Crystal, System, Functional, Remark, "Δ_rE relative to the infinitely separated molecule and glass, negative if exoergic [eV]"
Al3O3N in non-crystalline form, "reaction Al-O + HBr → Al-Br + H-O of one molecule with one Al-O bond, at one 1.76 Å bond picked as typical, with the attacked Al bonded to 2 O and 2 N, and the leaving O to 3 Al at angles of 93° and 137° to the bond", rev-vdW-DF2 on r2SCAN+rVV10 geometries, the same calculation in r2SCAN+rVV10 missed its lab check on reaction energies; a learned potential made the glass; other bonds change too; the search is unsure in glasses with a metal; the attacked bond doesn't fully break, 3.04